First-principles data

Crystal; Symmetry; Case; Method; Remark; Energy relative to the R3m structure [meV/atom]
6H-SiC; P63mc, No. 186; initial space group P63mc, form 2; PET-OMAD-S (machine-learned potential); -; -0.42
cubic BaTiO3; Pm-3m, No. 221; -; rigid-ion Morse (force field); -; 0.00
rock-salt BN; -; -; MACE-MPA-0 (machine-learned potential); doubtful: it includes the strain energy of another functional's geometry; 1827
hexagonal SiSn; P63mc, No. 186; -; PET-MAD-S 1.6 (machine-learned potential); -; -26.60